Simulation summary

crystal	case	method	remark	XPS chemical shift of Al 2p3/2 from the substrate component [eV]	Al 2p3/2 BE shift from the substrate line (initial-state part only) [eV]	final-state contribution to the Al 2p3/2 core-level shift relative to the substrate peak [eV]
amorphous Al2O3 bearing 7.2 fluorine atoms per square nanometer	surface Al atom (bonded to 2 F and 2 O; 1.0 Å below the surface's top heavy atom)	r2SCAN ΔSCF on r2SCAN+rVV10 geometries	its lab check passed, but had no case like this; one small patch, and a learned potential made the glass; the surface is metastable, as it has a lower form	0.00	-0.64	0.64
clean RuAl(110) surface	surface Al atom (bonded to 6 Ru and 3 Al, and to Mo of the adsorbate; 0.2 Å below the adsorbate-free surface's top heavy atom) beside intact adsorbed MoOCl4, adsorbed at a surface density of 1.00 × 10¹⁴ per cm²	r2SCAN ΔSCF on r2SCAN+rVV10 geometries	its lab check passed, but had no case like this; at best metastable, as a reacted form is lower	0.08	0.26	-0.18